tetragonal CuNbZr (P4/nmm, tetragonal), spin-orbit: if heavy
functional: linear response in r2SCAN
λ_ep: 0.70